DFT results

monoclinic Al2GaSb3 [Cc]
functional: r²SCAN+rVV10
calculated E_g (direct): 1.25 eV

alpha-AgVO3 [C2/c], no spin
functional: DFT (r2SCAN)
calculated E_g (direct): 2.19 eV